Simulation summary

1. methylated amorphous SiO2 (a model of SiOCH), with 2.8 Si-CH3 and 1.4 OH per nm², reaction O-H* + Ru(cymene)(chd) → O-Ru(cymene)(chd·H)* (Ru(cymene)(chd) = (1,3-cyclohexadiene)(p-cymene)ruthenium) at a full inhibitor layer of acetic acid (bound by AcOH + OH* → C2H3O2* + H2O; 0.7 per nm²), 1.45 nm² cell: r²SCAN+rVV10 (remark: not checked against measurements; from a constrained structure, not a true saddle; one patch of a glass that a learned potential made; the slab may have a lower form) ΔETS (vs. separated reactants) 1.16 eV, activation energy from the adsorbed state 1.91 eV, transition-state destabilization by the inhibitor (positive if raised), inhibited minus uninhibited surface at their respective best sites 1.16 eV
2. β-Si3N4 (P63/m), Si on N's site next to Si on N's site, charge 0, on the N site with 3 Si at 1.73 Å, atom: Si with 4 Si at 2.17 to 2.25 Å, part of the defect: r²SCAN ΔSCF (remark: such values missed their lab check; the frozen core may make Si's shifts 10 to 20% too large) Si 2p core-electron binding energy shift (ΔCEBE) relative to the pristine lattice -4.34 eV, Si 2p initial-state CLS vs. defect-free bulk -3.54 eV, screening contribution to the Si 2p binding-energy shift with respect to the pristine crystal -0.80 eV
3. a-InGaZnO₄ (cooling rate 270 K/ps), Ga atom (bonded to 4 O; 3.96 Å from the defect) at interstitial H (charge -1; as H on metal; nearest metals In at 1.7 Å, Zn at 3.0 Å, Ga at 3.2 Å, Zn at 3.4 Å and Zn at 3.5 Å): r²SCAN (remark: such values missed their lab check; a learned potential made the glass; usually not the lowest form at this charge) NQCC C_Q for Ga-71 13.7 MHz, electric-field-gradient (EFG) asymmetry η 0.54
4. clean (101) facet of anatase-phase TiO₂, ordered monolayer of the thiol C10H5F17S (R-SH → RS* + H*, R = 1H,1H,2H,2H-perfluorodecyl, H* on a surface anion), 3.45 molecules per nm², 2 per cell: BEEF-vdW on rev-vdW-DF2 geometries (remark: not checked against measurements; protons moved, so the layer isn't quite the equation's product) monolayer formation energy per molecule from the uncoated substrate and the vapor (negative values favorable) -1.36 eV
5. one Mn atom on a free-standing trigonal-prismatic (1H) MoTe₂ monolayer missing one Te atom from its upper face: r²SCAN+rVV10 (remark: this method missed its lab check; the path didn't fully converge) ETS (through-sheet penetration, free atom = 0) -2.04 eV, relative energy of the pass-through transition state (zero: Mn atom in its bulk) 1.41 eV, ETS for penetration vs. adatom on the pristine sheet -1.19 eV
6. the aqueous oxidation of the Ge-Si bond of Ge(OH)3-SiH3 (a cluster model of SiGe) by HO2⁻, 3 further explicit waters, etchant at 1 mol/L, multistep oxidation: ωB97M-V/C-PCM//B3LYP-D4 (remark: this method missed its lab check; the change with temperature is unreliable; ωB97M-V's barriers for Ge and SiGe are far above those from measured etch rates) base-10 logarithm of the per-bond Eyring rate in s⁻¹ at 80 °C and an etchant concentration of 1 mol L⁻¹ 0.5
7. 4H-SiC (P6₃mc), defect pair of a Si vacancy defect and a F substitutional on C, on the hexagonal site of C and the quasi-cubic site of Si, net spin 0 μB at charge -1 and 1 μB at charge -2, in a metastable form at charge -2: r²SCAN (remark: a lower electronic state was found; such values missed their lab check) relaxation energy in charge state -1, from the equilibrium geometry of charge state -2 0.63 eV, SHR in charge state -1, from the geometry of charge state -2 14, effective mode energy in charge state -1, one-dimensional -1/-2 configuration coordinate 42 meV, relaxation energy in charge state -2, from the equilibrium geometry of charge state -1 0.45 eV, SHR in charge state -2, from the geometry of charge state -1 10, effective mode energy in charge state -2, one-dimensional -1/-2 configuration coordinate 38 meV
8. the gas-phase reaction SbH2(NH2) → SbH + NH3: ωB97M(2)//PBE0-D3(BJ) (remark: not checked against measurements) enthalpy change of the reaction at 298 K 70.1 kJ mol⁻¹